According to ωB97X-D3(BJ), the Pt(C2H5)(acac) + Zn(C2H5)(acac) product channel of the gas-phase Pt(acac)2 + Zn(C2H5)2 reaction (acac: acetylacetonate) (remark: a species has a lower, rearranged form) has a newly formed Pt–C bond distance in product 1 of 2.01 Å, a Mayer bond order of the first product's new platinum–carbon bond of 0.95 and a Pt Hirshfeld charge (first product) of 0.25 e. At the ωB97X-D3(BJ) level, the ligand redistribution PtCl2(CO)2(g) + Zn(C2H5)2(g) → Pt(C2H5)Cl(CO)2(g) + Zn(C2H5)Cl(g) shows a newly formed Pt–C bond distance in product 1 of 2.08 Å, a Mayer bond order of the first product's new platinum–carbon bond of 0.84, a Pt Hirshfeld charge (first product) of 0.30 e, a Zn-Cl distance (new bond, second product) of 2.11 Å, a Mayer bond order (MBO) of the newly formed Zn–Cl bond in the second product of 1.02 and a Zn Hirshfeld charge (product 2) of 0.50 e. At the ωB97X-D3(BJ) level, the transition state of the gas-phase protolysis Pt(CH2CHCH2)2 + N2H4 → Pt(CH2CHCH2)(NH2NH) + CH3CHCH2 (singlet path) shows a d(Pt–C) of the breaking bond of 2.23 Å, a MBO of the breaking Pt–C bond of 0.77, a d(H–N) of the breaking bond of 1.40 Å, a MBO of the breaking H–N bond of 0.35, an interatomic distance R(Pt-N) of the incipient bond of 2.04 Å and a Mayer's bond order for the nascent platinum-nitrogen bond of 0.71. At the ωB97X-D3(BJ) level, the gas-phase insertion Pt(MeCp)(CH3)3 + SiH2 → Pt(SiH2CH3)(MeCp)(CH3)2 shows a r_Pt–C (broken bond, product geometry) of 3.45 Å, a Mayer bond order (MBO) of the cleaved Pt–C bond in the product of 0.00, a length of the newly formed Pt–Si bond in the product of 2.29 Å, a Mayer bond order of the new Pt-Si bond in the product of 0.93, a length of the newly formed Si–C bond in the product of 1.88 Å and a Mayer bond order of the new Si-C bond in the product of 1.10. According to PBE0-D3(BJ), gaseous Pt(dmp)2 (dmp: 3-dimethylaminopropyl) has a Pt-C bond length (central atom to ligand) of 2.019 Å, a Pt-N bond length (central atom to ligand) of 2.232 Å, an IAO partial charge of the central Pt atom of 0.37 e and a QTAIM charge on the central Pt of 0.27 e. According to ωB97X-D3(BJ), the transition state of the gas-phase protolysis Pt(MeCp)(CH3)3 + N2H4 → Pt(NH2NH)(MeCp)(CH3)2 + CH4 (singlet path) has a d(Pt–C) of the breaking bond of 2.32 Å, a MBO of the breaking Pt–C bond of 0.46, a d(H–N) of the breaking bond of 1.31 Å, a MBO of the breaking H–N bond of 0.35, an interatomic distance R(Pt-N) of the incipient bond of 2.16 Å and a Mayer's bond order for the nascent platinum-nitrogen bond of 0.74. At the ωB97X-D3(BJ) level, the gas-phase ligand exchange Pt(MeCp)(CH3)3 + AlCl3 → Pt(CH3)3Cl + Al(MeCp)Cl2 shows a length of the reacting Pt–C bond in the first reactant of 2.31 Å, a MBO(Pt–C) for the reacting bond in the first reactant of 1.36, a Hirshfeld charge q_Pt in reactant 1 of 0.49 e, a separation between the Al and Cl atoms of the second reactant's reacting bond of 2.07 Å, a Mayer bond order of the second reactant's reacting aluminum–chlorine bond of 1.27 and a Hirshfeld charge on Al in the second reactant of 0.54 e. According to ωB97X-D3(BJ), the transition state of the gas-phase ligand exchange Pt(CH3)3Cp + AlH3 → PtH(CH3)2Cp + AlH2(CH3) (singlet path, step 1 of 2) has a r(Pt–C) of the scissile bond of 2.11 Å, a MBO(Pt–C) for the bond broken during the reaction of 0.79, a r(Al–H) of the scissile bond of 1.59 Å, a MBO(Al–H) for the bond broken during the reaction of 0.80, a r_Pt–H (bond formed during the reaction) of 2.39 Å and a Pt-H MBO (bond formed on reaction) of 0.12. According to ωB97X-D3(BJ), the reactant complex of the gas-phase ligand exchange Pt(CH2CHCH2)2 + AlCl3 → Pt(CH2CHCH2)Cl + Al(CH2CHCH2)Cl2 (singlet) has a r(Pt–C) of the scissile bond of 2.14 Å, a MBO(Pt–C) for the bond broken during the reaction of 1.77, a r(Al–Cl) of the scissile bond of 2.13 Å, a MBO(Al–Cl) for the bond broken during the reaction of 1.09, a r_Pt–Cl (bond formed during the reaction) of 3.27 Å and a Pt-Cl MBO (bond formed on reaction) of 0.07.